Within HSE06-D3(BJ)//r²SCAN+rVV10, the reaction O-[C3H9Si]* + Ru(acac)2(CO)2 → O-Ru(acac)(CO)2* + [C3H9Si]acac (Ru(acac)2(CO)2 = bis(acetylacetonato)dicarbonylruthenium) at a full inhibitor layer of (dimethylamino)trimethylsilane (bound by SiMe3(NMe2) + H* → SiC3H9* + C2H7N; 2.8 per nm²), less one molecule per cell, on a-SiO2 with an OH site density of 4.1 sites/nm² (1.45 nm² supercell) (remark: not checked against measurements; a higher saddle may lie on the way; crowded by its periodic images; one patch of a glass that a learned potential made; the slab has a lower form) is found to have an energy barrier with respect to the adsorbed state of 3.23 eV. An O atom (bonded to 1 In, 2 Ga and 1 Zn at 1.90 to 2.17 Å) (the lower in coupling of 2 such) in low-density a-InGaZnO4 (ρ = 5.53 g/cm³) (pristine, quenched model 5) was studied in DFT (r2SCAN) (remark: such values missed their lab check; a learned potential made the glass), where its C_Q(¹⁷O) equals -2.28 MHz and its quadrupole asymmetry parameter η equals 0.44. Within PBE0-D3(BJ), the gas-phase reaction GaMe2(NMe2) → GaMe2 + NMe2 is found to have a Ga-N bond length to the leaving ligand in the reactant of 1.824 Å, a Wiberg-Mayer bond order to the leaving group (total) of 1.00, a relaxed force constant of the cleaved bond, before cleavage of 349 N/m, a Bader fragment charge of the leaving ligand before dissociation of -0.56 e and a vertical electronic dissociation energy (unrelaxed fragments) of 338 kJ mol⁻¹. Within r²SCAN molecular dynamics, the recoil ejection of H from the surface of H-Si(111) with one Si-H bond on each topmost Si atom (3.642 eV H recoil perpendicular to and away from the surface, outermost site, 1 H–Si surface bond, cell area 1.15 nm², 0 K, one run) is found to have a peak pull-back force F_max(H) of 2.93 eV/Å, a displacement of H along the outward surface normal at the maximum restoring force of 0.53 Å, an exit angle relative to the surface normal as the hydrogen breaks free of 0 °, an in-plane kinetic energy of H on leaving the surface of 0.00 eV, a total kinetic energy of the slab atoms at the moment the H comes clear of 0.03 eV and a maximum substrate atom displacement at the moment of H escape of 0.07 Å. Within optB88-vdW//rev-vdW-DF2, the elementary step HCOOH* → COOH* + H* on EtCp-covered Ru(0001) (1.9 EtCp nm⁻²) (surface cell area 1.59 nm²) (remark: the same calculation in rev-vdW-DF2 missed its lab check on clean surfaces' barriers) is found to have an ETS − EIS, with the adsorbed reactant as initial state of 0.43 eV and a reverse reaction barrier with respect to separately adsorbed products of 1.12 eV. A C atom (in C6H18HfN3; bonded to 3 H and N; one of 6 alike) of the adsorbed product of the step O-H* + HfCp(NMe2)3 → O-Hf(NMe2)3* + CpH on hydroxylated monoclinic HfO2(-111), with 2.3 terminal OH and 2.3 bridging OH per nm² (coverage 0.76 per nm²) was studied in PBEsol ΔSCF on r²SCAN+rVV10 geometries (remark: not checked against measurements; the product may have lower forms), where its carbon 1s binding energy relative to that of C bonded to 3 H and one N in cyclopentadienyl tris(dimethylamino)hafnium vapour equals -0.04 eV. Within r²SCAN on r²SCAN+rVV10 geometries, a surface Ti atom (bonded to 5 N, and to O of the adsorbate; 0.1 Å below the adsorbate-free surface's top heavy atom) beside intact adsorbed acetic acid on pristine TiN(100) (0.86 nm⁻² coverage) is found to have a ground-state Bader charge of Ti of 1.89 e and a Bader charge on core-ionised Ti, counting the hole's positive charge of 1.51 e. the reaction Mo(N(CH3)2)4(g) + 2 chd(g) → Mo(s) + 2 cyclo[CH2CH2CH2CH2CHCH](g) + 4 CH3NCH2(g) (chd: 1,3-cyclohexadiene) was studied in ωB97M(2) with measured sublimation enthalpies (remark: the same calculation in ωB97M-V missed its lab check), where its heat of reaction at 298 K (ΔH) equals -0.16 eV.